Calculated properties

Q: What does DFT-PBEsol give for HfNb₂MoC₄ (#12) (-0.75% uniaxial strain along [001])?
A: The DOS within ~0.2 eV of EF is 0.414 states/eV per atom, the ΔE vs. the undeformed cell is 0.866 meV/atom and the tension-positive uniaxial stress is -3.277 GPa.

Task: estimate the DFT-PBEsol result for Nb₆MoPd (#139) (-1.5% biaxial strain in the (110) plane, other dimensions held).
Answer: DOS within ~0.2 eV of EF 0.764 states/eV per atom, ΔE vs. the undeformed cell 12.10 meV/atom and avg. in-plane stress (+ = tension) -7.150 GPa

Task: estimate the DFT-PBEsol result for CdNbPt₂ (#123) (on the lattice of MgNbPt2).
Answer: DOS within ~0.2 eV of EF 0.424 states/eV per atom

Q: What does DFT-HSE06 give for TiAgGe₂ (#129)?
A: The DOS within ~0.2 eV of EF is 0.442 states/eV per atom, the Voigt–Reuss–Hill shear modulus is 59.77 GPa, the modulus of elasticity (Hill average) is 153.2 GPa, the elastic constant C11 is 187.6 GPa, the elastic constant C12 is 115.1 GPa and the elastic constant C13 is 73.19 GPa.

Task: estimate the r²SCAN+SOC result for Hf₂Ge (#140) (-1.6% biaxial strain in the (110) plane).
Answer: DOS within ~0.2 eV of EF 0.369 states/eV per atom and avg. in-plane stress (+ = tension) -4.928 GPa

Q: What does WC give for ScTe (#194)?
A: The DOS within ~0.2 eV of EF is 0.552 states/eV per atom.

Q: What does mBEEF give for TeO₂Br₂ (#123)?
A: The DOS within ~0.2 eV of EF is 0.591 states/eV per atom.

Task: estimate the DFT-r2SCAN result for Ta₂WMoN₄ (#156).
Answer: DOS within ~0.2 eV of EF 0.294 states/eV per atom

Task: estimate the DFT-PBEsol result for NiPtSi₂ (#31).
Answer: DOS within ~0.2 eV of EF 0.252 states/eV per atom

Q: What does DFT-r2SCAN give for Ti₅Ge₂Si₃ (#10) (at 4.5 GPa) (remark: doubtful)?
A: The DOS within ~0.2 eV of EF is 0.474 states/eV per atom.

Task: estimate the r²SCAN+SOC result for Co2FeB2 (P4/mbm).
Answer: DOS within ~0.2 eV of EF 0.764 states/eV per atom, maximum spin magnetic moment on a single atom 2.410 Bohr magnetons and largest single-atom μ_orb (magnitude) 0.036 Bohr magnetons

Q: What does mBEEF give for MgHfPtZn (#131) (+3.6% biaxial strain in the (001) plane, other dimensions held)?
A: The DOS within ~0.2 eV of EF is 0.463 states/eV per atom, the ΔE vs. the undeformed cell is 28.57 meV/atom and the avg. in-plane stress (+ = tension) is 7.134 GPa.

Task: estimate the DFT-PBEsol result for TiC (#194) (at 2 GPa).
Answer: DOS within ~0.2 eV of EF 0.257 states/eV per atom and mean magnitude of the group velocity on the Fermi surface 4.358 10⁵ m/s

Task: estimate the WC result for Mn₃Fe₂Co (#6).
Answer: DOS within ~0.2 eV of EF 1.454 states/eV per atom, spin polarization P close to the Fermi level 23.74 % and maximum spin magnetic moment on a single atom 2.168 Bohr magnetons

Q: What does WC give for HgIn₇ (#225)?
A: The DOS within ~0.2 eV of EF is 0.400 states/eV per atom.

Task: estimate the DFT-PBEsol result for VSn (#191).
Answer: DOS within ~0.2 eV of EF 0.820 states/eV per atom

Task: estimate the DFT-PBEsol result for Cr₄N (#221).
Answer: DOS within ~0.2 eV of EF 1.261 states/eV per atom, Voigt–Reuss–Hill shear modulus 117.9 GPa, modulus of elasticity (Hill average) 312.4 GPa, elastic constant C11 580.8 GPa, elastic constant C12 155.7 GPa and elastic constant C44 77.73 GPa

Q: What does DFT-PBEsol give for SnCd₃SeTe₃ (#38)?
A: The DOS within ~0.2 eV of EF is 0.130 states/eV per atom.

Q: What does PBEsol+SOC give for Fe₅Al₃ (#65)?
A: The DOS within ~0.2 eV of EF is 0.972 states/eV per atom, the maximum spin magnetic moment on a single atom is 2.006 Bohr magnetons and the largest single-atom μ_orb (magnitude) is 0.039 Bohr magnetons.

Q: What does MS0 give for PdNi₂CuIn₂ (#65)?
A: The DOS within ~0.2 eV of EF is 0.679 states/eV per atom.

Q: What does TPSS give for SnHfReS6 (P3m1)?
A: The DOS within ~0.2 eV of EF is 0.270 states/eV per atom, the spin polarization P close to the Fermi level is 54.68 % and the maximum spin magnetic moment on a single atom is 0.845 Bohr magnetons.

Q: What does MS-PBEl give for TiMoNiAl₅ (#3)?
A: The DOS within ~0.2 eV of EF is 0.607 states/eV per atom.

Q: What does mBEEF give for Ta₄ZnTlC₂ (#187)?
A: The DOS within ~0.2 eV of EF is 0.372 states/eV per atom.

Task: estimate the WC result for a sheet of NiO.
Answer: DOS within ~0.2 eV of EF 0.687 states/eV per atom, spin polarization P close to the Fermi level -39.97 % and maximum spin magnetic moment on a single atom 0.871 Bohr magnetons

Q: What does TM give for Al₄N₂PSb (#38)?
A: The DOS within ~0.2 eV of EF is 0.253 states/eV per atom.

Q: What does rMS-RPBEl give for Ca₃Ag₂In (#123) (remark: doubtful)?
A: The DOS within ~0.2 eV of EF is 0.665 states/eV per atom.

Task: estimate the DFT-PBEsol result for RhCo6 (C2/m) (+1% biaxial strain in the (001) plane).
Answer: DOS within ~0.2 eV of EF 1.251 states/eV per atom, spin polarization P close to the Fermi level -53.91 %, maximum spin magnetic moment on a single atom 1.697 Bohr magnetons, ΔE vs. the undeformed cell 2.774 meV/atom and avg. in-plane stress (+ = tension) 4.259 GPa

Q: What does LAK give for TiPt₂Al (#123) (on the lattice of TiCu2Al)?
A: The DOS within ~0.2 eV of EF is 0.761 states/eV per atom and the mean magnitude of the group velocity on the Fermi surface is 3.843 10⁵ m/s.

Q: What does DFT-PBEsol give for Nb₂TiMo (#123)?
A: The DOS within ~0.2 eV of EF is 1.346 states/eV per atom and the mean magnitude of the group velocity on the Fermi surface is 3.986 10⁵ m/s.

Q: What does DFT-PBEsol give for Nb2W3Mo4 (P-3m1)?
A: The DOS within ~0.2 eV of EF is 0.429 states/eV per atom.

Task: estimate the PBEsol+SOC result for GdPdSn (#189) (on the lattice of GdPdAl).
Answer: DOS within ~0.2 eV of EF 0.348 states/eV per atom, maximum spin magnetic moment on a single atom 6.770 Bohr magnetons and largest single-atom μ_orb (magnitude) 0.035 Bohr magnetons

Task: estimate the OFR2 result for Pt₇Pd (#225).
Answer: DOS within ~0.2 eV of EF 1.851 states/eV per atom